Calculated properties

Task: estimate the TM result for Ga₂PbTe₄ in #12 (remark: doubtful: it includes the strain energy of another functional's geometry).
Answer: formation enthalpy -0.21 eV/atom

Q: What does HSE06 give for Hf₂CdC in #166?
A: The lowest ω_opt(Γ) (< 0 if imaginary) is 76.51 cm-1.